| crystal | symmetry | case | theory | mean O 1s core-level shift due to screening [eV] |
|---|---|---|---|---|
| ScCO3(OH) | P-1, #2 | element: O | DFT (r2SCAN) | 3.12 |
| AgReO4 | I4_1/a, #88 | element: O | DFT (r2SCAN) | 1.08 |